Compound  Space group  System  Theory  Remark  Heat of formation [eV atom⁻¹]  lab value
GeSb  P4/mmm  -  MACE-MPA-0 (machine-learned potential)  -  0.2  -
Pb2BiTaO6  Amm2, orthorhombic  -  LDA  doubtful: it includes the strain energy of another functional's geometry  -1.9  -
rock-salt PbTe  -  -  GGA-PBEsol  -  -0.4  formation enthalpy -68.6 kJ/mol (cubic, 298 K)
TiGeC2  P63mc, hexagonal  -  GGA-PBEsol  -  0.2  -
cubic CsPbBr3  Pm-3m, cubic  -  GGA-PBE  -  -1.4  -
Al3B5N8  P3m1  -  PBE+D3(BJ)  -  -0.5  -
fluorite-type NiSi2  -  -  GGA-PBEsol  -  -0.4  formation enthalpy -20.85 kcal/mol (298 K)
K6ZnTe4  P63mc, hexagonal  -  PBE+D3(BJ)  doubtful: it includes the strain energy of another functional's geometry  -1.0  -
SnTe2  Fd-3m, cubic  -  GGA-PBEsol  -  -0.1  -
CdZnSSe  P-6m2, hexagonal  -  rev-vdW-DF2  -  -0.5  -
HfZr2TiO8  I-4  -  GGA-PBE  doubtful: it includes the strain energy of another functional's geometry  -3.3  -
Ba3Cu3SiGe2  R32, rhombohedral  -  SevenNet-0 (machine-learned potential)  -  -0.4  -
GeSi5C5Sn  Pm, monoclinic  -  PBE+D3(BJ)  -  0.3  -
PdNiSn2  Pmc21, orthorhombic  -  r²SCAN  -  -0.3  -
Pb3S2Te  Cmcm, orthorhombic  -  LDA  -  -0.5  -
CuAl3  R-3m, rhombohedral  -  PET-OMat-S (machine-learned potential)  -  -0.1  -
Mg4As2S  P4/mmm, tetragonal  -  MACE-MPA-0 (machine-learned potential)  -  -0.6  -
TaNbO5  I4mm, tetragonal  -  LAK  doubtful: it includes the strain energy of another functional's geometry  -2.8  -
Mo2PtNi  P2/m, monoclinic  -  MACE-MPA-0 (machine-learned potential)  -  0.0  -
InAlPSb  P3m1, trigonal  -  PET-MAD-S 1.6 (machine-learned potential)  -  -0.3  -
NbN  Fm-3m, cubic  -  GGA-PBEsol  doubtful: it includes the strain energy of another functional's geometry  -1.2  NbN (hexagonal): formation enthalpy -56.8 kcal/mol, or -1.23 eV/atom
TiW3Al2C2  P-3m1, trigonal  ordered, space group P-3m1, 0% unlike pairs  MACE-MPA-0 (machine-learned potential)  -  -0.2  -
Ca2Fe2OS2F2  I4/mmm  -  rSCAN  doubtful: it includes the strain energy of another functional's geometry  -2.3  -
La2Ta2O9  C2/m, monoclinic  -  GGA-PBEsol  -  -2.9  -